DFT results

Al3 La1 Ni1 (I4mm) was studied in PET-OMat-S (machine-learned potential), where its lowest zone-center optical phonon frequency (negative if imaginary) equals 98.64 cm^-1.